DFT results

CdHgSTe [P3m1] by SevenNet-l3i5 (machine-learned potential) → volume per atom 31.5 Å3/atom
Fe₂Co [Fmmm] by GGA-PBEsol → volume per atom 10.9 Å3/atom
Sr₂HfTiO₆ [P4/mmm] by LDA+U → volume per atom 12.5 Å3/atom
NbWSe4 [Cm] by PBE+D3(BJ) → volume per atom 20.2 Å3/atom